First-principles data

Formula & System & Functional & Remark & O K-edge onset energy (σ = 0.25 Mb) [eV] & Centre of gravity of the oxygen K-edge X-ray absorption spectrum over 528–548 eV [eV] & E_peak (O K-edge XAS, peak 1 of 2) [eV] & Photon energy of O K-edge absorption peak 2 of 2 [eV] \\
\hline
amorphous gallium zinc oxide with an atomic Ga:Zn ratio of 5:1 & O atom (neighbours Ga at 1.85 Å (which has 4 O), Ga at 1.92 Å (5 O), Zn at 2.02 Å (4 O)), defect-free, melt-quenched sample 8, broadened by 1 eV, energy scale aligned to the experimental peak of ZnO & r²SCAN with a full core hole & such values missed their lab check; a learned potential made the glass & 532.65 & 538.61 & 534.4 & 538.7 \\